Simulation summary

According to r2SCAN+rVV10, single Zr atom on freestanding pristine monolayer ZrS<sub>2</sub> in the 1T phase (at the transition state for crossing the sheet) (remark: the spin state depends on the k-mesh) has a Hirshfeld moment on Zr of 0.11 Bohr magnetons and a net magnetic moment (spin) of 2 Bohr magnetons.